[r2SCAN+rVV10] glassy InGaZnO4, reaction Zn-O + HCl → Zn-Cl + H-O of one molecule with one Zn-O bond, final state, representative 1.95 Å Zn–O bond, attacked Zn with 4 O neighbours, leaving O with 2 Zn + 2 In neighbours at 93°, 93°, 127° to the bond (remark: a learned potential made the glass; other bonds change too; the molecule falls apart with no barrier; the attacked bond doesn't fully break): Zn···O separation of the attacked centre and the leaving atom = 2.02 angstrom, interatomic distance from the attacked Zn center to the Cl of the reacting molecule = 2.67 angstrom, distance between the attacking molecule's chlorine and the transferring hydrogen = 2.66 angstrom, O(leaving)–H(transferred) distance = 0.98 angstrom